Simulation summary

Q: What does r²SCAN give for Er3O4Cl in Cmcm?
A: The atomic volume is 16.3 A^3/atom.

Q: What does r²SCAN+rVV10 give for the (010) surface plane of Rb2S in Pnma, No. 62?
A: The surface energy is 0.36 J m-2.

Task: estimate the HSE result for Li2TeO4 in P21/c, No. 14.
Answer: calculated direct band gap 4.40 eV

Task: estimate the HSE06+D3 result for (C6H16O2N4)F2 in P21/c.
Answer: atomic volume 8.3 A^3/atom

Task: estimate the r²SCAN result for DyTiSbO6 in Pna21, No. 33.
Answer: E_f -2.89 eV atom⁻¹

Task: estimate the r²SCAN result for KCdSb in P4/nmm, No. 129 (remark: without spin-orbit coupling).
Answer: calculated E_gap 0.05 eV

Task: estimate the r²SCAN result for Heusler ScPd2Al.
Answer: bulk modulus B 143 GPa

Q: What does r²SCAN+U, with HSE06's ε∞ give for MgV4O10 in P-1, No. 2?
A: The highest zone-centre vibrational frequency including the LO shift is 1006 cm-1 and the highest principal index of refraction is 2.30.

Q: What does r²SCAN give for Cd2Si2As3P in C2, No. 5?
A: The shear modulus is 36 GPa and the E-modulus is 94 GPa.

Task: estimate the r²SCAN+rVV10 result for CaGa in Cmcm.
Answer: E_f -0.54 eV atom⁻¹

Task: estimate the r²SCAN result for AuScO2 in R-3m.
Answer: κ_L along a at room temperature (BTE, r2SCAN) 14.95 W/mK, κ_ph(300 K) parallel to b from the Peierls–Boltzmann equation at the r²SCAN level 14.95 W/mK, c-axis κ_lat at room temperature from first-principles Boltzmann transport (r²SCAN) 20.49 W/mK, phonon MFP at 50% of cumulative κ_L at room temperature from the Boltzmann transport equation with r2SCAN 40.7 nm, average lattice thermal conductivity κ_L at room temperature without isotope scattering (Boltzmann transport equation, r2SCAN) 16.80 W/mK and fractional four-phonon contribution to the inverse lifetime of heat-carrying phonons at room temperature from Boltzmann transport theory at the r2SCAN level 14.7 %

Task: estimate the r²SCAN result for Pb4Os6O19 in I23, No. 197.
Answer: width of the hyperbolic energy window 0.00 eV, CIELAB chroma 9, lightness L* 61, red–green coordinate a* 8, CIELAB b* 4 and minimum ħω_p over polarizations 0.49 eV

Task: estimate the GGA-PBEsol result for the (0001) surface plane of YHf3N4 in R-3m, No. 166.
Answer: surface energy 2.42 J m-2

Task: estimate the r²SCAN result for EuEr2S4 in Pnma.
Answer: bulk modulus B 66 GPa

Q: What does r²SCAN give for Sc3Ir3Ge2B in P-62m, No. 189?
A: The bulk modulus B is 179 GPa.

Experimentally, MgTiO3 (R-3) has a thermal conductivity of 6.7 W/(m K) (ceramic, 298 K, 1.7% porosity).
Task: estimate the Boltzmann equation in r²SCAN result for lithium niobate-type MgTiO3.
Answer: proportion of κ_L due to wave-like phonon tunnelling at room temperature (Boltzmann equation, r2SCAN) 4.00 %, highest-to-lowest directional ratio of lattice thermal conductivity κ_l at room temperature obtained by solving the BTE with r2SCAN force constants 1.05, κ_lat along the lowest-conductivity axis (T = 300 K, r²SCAN) 12.17 W/mK, r2SCAN BTE mode-averaged phonon linewidth normalized by frequency at room temperature 1.30 % and directionally averaged lattice thermal conductivity κ_L at room temperature from the r2SCAN phonon BTE 12.54 W/mK

Task: estimate the r²SCAN result for Li2BaGeTe4 in I-42m, No. 121.
Answer: ρ 4.69 g/cm³, decomposition energy (negative if stable) -9 meV per atom and cohesive energy per atom 3.30 eV atom⁻¹

Task: estimate the r²SCAN with the gap of HSE06, with independent particles result for hexagonal InGaO3 in P63/mmc, No. 194.
Answer: maximum principal index of refraction at λ = 1550 nm 1.95

Task: estimate the r²SCAN+U+rVV10 result for CaVSi2O6 in C2/c, No. 15.
Answer: r2SCAN+U BTE 4ph share of heat-carrying phonon scattering at room temperature 9.0 % and phonon mean free path at 50% cumulative lattice thermal conductivity at room temperature (BTE, r2SCAN+U) 28.8 nm

Q: What does Boltzmann equation in r²SCAN+U give for Li4GaCr3O8 in P2/m, No. 10?
A: The mean fractional linewidth ⟨Γ/ω⟩ at room temperature from the r2SCAN+U phonon Boltzmann equation is 2.38 %.

Q: What does r²SCAN give for Sr6MgZr(BO3)6 in R-3, No. 148?
A: The magnetization M is 0.00 μB/atom.

Q: What does HSE give for stannite Cu2ZnGeTe4?
A: The calculated E_gap is 0.38 eV.

Q: What does r²SCAN give for Ho5SiS5 in Cm?
A: The bulk modulus B is 73 GPa.

Q: What does r²SCAN give for the (100) surface of Ta4Ru in I4/m?
A: The work function Φ is 3.84 eV.

Q: What does r²SCAN give for the (01-12) surface plane of ZnAl2 in P-3m1, No. 164?
A: The work function Φ is 4.11 eV.

Q: What does r²SCAN give for the (041) surface plane of ScHf2Sn in Cmcm, No. 63?
A: The surface energy is 1.49 J m-2.

Task: estimate the r²SCAN result for kesterite Ag2ZnSnTe4.
Answer: κ_L along the highest-κ direction at room temperature (r2SCAN, BTE) 1.73 W/mK

Task: estimate the HSE result for double perovskite Ba2InTaO6.
Answer: calculated direct band gap 5.97 eV, ρ 7.77 g/cm³ and decomposition energy (negative if stable) -65 meV per atom

Q: What does r²SCAN give for Li2MoO4 in R-3 (remark: without LO-TO splitting)?
A: The maximum zone-center phonon frequency (no LO-TO splitting) is 928 cm-1.

Q: What does a calculation of effective masses (r²SCAN on HSE06's structure, without spin-orbit coupling) give for wurtzite MgTe in P63mc, No. 186?
A: The absolute CBM offset between spin channels is 0.00 eV, the energy separation to the next conduction band at the CBM is 0.41 eV, the closest approach in energy of the top valence band to the next lower band around the VBM is 0.00 eV, the m_h* along the lightest direction is 0.95 mₑ, the hole effective mass in the heaviest direction is 1.75 mₑ and the splitting between the spin-up and spin-down valence band maxima is 0.00 eV.

Q: What does r²SCAN, for the best-conducting or the mean polarisation give for TiW3 in Immm, No. 71 (remark: above a zero of ε1 at 2.60 eV that is too damped to count)?
A: The lowest plasmon energy for the electric field along the most conductive direction or averaged over directions is 15.51 eV.

Task: estimate the r²SCAN result for LiGe3SbTe5 in Cm, No. 8 (temperature: 300).
Answer: κ_L along the highest-κ direction at room temperature (r2SCAN, BTE) 1.01 W/mK, average lattice thermal conductivity κ_L at room temperature without isotope scattering (Boltzmann transport equation, r2SCAN) 0.74 W/mK, fractional four-phonon contribution to the inverse lifetime of heat-carrying phonons at room temperature from Boltzmann transport theory at the r2SCAN level 16.7 %, phonon MFP at 50% of cumulative κ_L at room temperature from the Boltzmann transport equation with r2SCAN 7.9 nm, κ_L along a at room temperature (BTE, r2SCAN) 0.43 W/mK and κ_ph(300 K) parallel to b from the Peierls–Boltzmann equation at the r²SCAN level 1.01 W/mK